Simulation summary

| Crystal | Symmetry | System | Theory | Surface formation energy [J m⁻²] |
|---|---|---|---|---|
| cubic SrNiO3(110) | - | - | r²SCAN | 0.89 |
| SrH4P2O6 | P-1 | (1-11) surface | r2SCAN+rVV10 | 0.40 |